Ti2In (space group Cmcm) was studied in LAK, where its density of states within about 0.4 eV of the Fermi level equals 0.905 states/eV per atom.
Fe2In (space group P-3m1) was studied in DFT-HSE06, where its theoretical band gap equals 0.00 eV.
Within PET-OMat-S (machine-learned potential), IrRhCo8 (space group P2/m) (1 + 1 superlattice) is found to have a bulk modulus of 164 GPa.
ScTiCuAl3 (space group P3m1) (1/1 superlattice) was studied in MACE-MPA-0 (machine-learned potential), where its formation energy equals -0.36 eV per atom.
Co2LiGe (space group Fm-3m) was studied in DFT-r2SCAN, where its theoretical band gap equals 0.00 eV.
Within PET-OMat-S (machine-learned potential), Na2Cu2BrClI2 (space group P3m1) (1/1 superlattice) is found to have a volume of 30.6 Å³ per atom.
Within DFT-HSE06, CuAgAlFeS4 (space group P2) (2/2 superlattice) (remark: not the ground state) is found to have a net magnetic moment of 0.62 μB per atom.
Li2Nb2FeRuPb2 (space group P-4m2) (1 + 1 superlattice) was studied in DFT-r2SCAN, where its volume equals 15.7 Å³ per atom.